Within r²SCAN, CdTe:Br (F-43m, N_Br = 4.5×10²⁰ cm⁻³, 3.12% of Te sites) (periodic array of neutral dopants, at the undoped r2SCAN+rVV10 lattice, site symmetry -43m) (remark: not checked against measurements) is found to have a mean nearest-neighbor distance of Br of 2.909 Å, a displacement of Br from the lattice site of 0.00 Å and a mean nearest-neighbor distance of the replaced atom in the undoped host of 2.822 Å.